With HSE06, we obtain for a (101̄0)-oriented surface of HfNbCSn in P6₃mc, hexagonal (8.4-Å-thick slab) a work function of 3.80 eV.

Calculations on the (100) surface of YRhNiB2C in I-4m2 (3.6 Å film) with TM yield a work function of 4.06 eV.

Calculations on the (001) surface of SrMg2Pt in Cmcm (4.1 Å film) with r2SCAN+SOC yield a work function of 3.18 eV.

With N12, we obtain for the (100) surface of Sr2CoTcO6 in I4/m (10.9 Å film) (remark: not the ground state) a work function of 4.47 eV.

With GAM, we obtain for a (0001)-oriented surface of La₂Pd₆B in P3̄m1, trigonal (5.3-Å-thick slab) (remark: doubtful) a work function of 3.36 eV.

With LDA, we obtain for a (101̄0)-oriented surface of Ti₆CuTe₂ in P6̄2m, hexagonal (6.1-Å-thick slab) a work function of 3.68 eV.

Calculations on a (100)-oriented surface of AgCu₂Al₄ in I4mm, tetragonal (5.5-Å-thick slab) with HSE06 (remark: doubtful: the cells may differ in a second way, such as a distortion that only some of them made, so their differences needn't come from the stated change) yield a work function of 3.93 eV.

Calculations on a (100)-oriented surface of CaRh₂Ge₂ in I4/mmm, tetragonal (8.2-Å-thick slab) with LDA yield a work function of 4.41 eV.

Calculations on a (010)-oriented surface of Au₉Sn in C2/m, monoclinic (8.3-Å-thick slab) with HSE06 yield a work function of 4.87 eV.

With HSE06, we obtain for a (001)-oriented surface of Sc₂Hf₂N₃ in C2/m, monoclinic (10.8-Å-thick slab) a work function of 3.01 eV.

Calculations on a (110)-oriented surface of CoPt₃Cu₂ in Pmm2, orthorhombic (4.3-Å-thick slab) with r2SCAN yield a work function of 5.30 eV.

With r2SCAN, we obtain for the (100) surface of orthorhombic YFeO3 in Pnma (8.3 Å film) (remark: doubtful) a work function of 4.28 eV.